Q: What does r²SCAN give for the H–Ti complex (H_i–Ti_Hf) in monoclinic HfO2 (P2_1/c) (net spin 0 μB at charge -1 and 1 μB at charge -2, in a metastable form at charge -2) (remark: one charge is never the lowest (negative U); the pair isn't bound at some charges; the host also self-traps holes; such energies were too low in their lab check)?
A: The vertical emission energy if radiative (hole capture at charge -2) is 2.88 eV.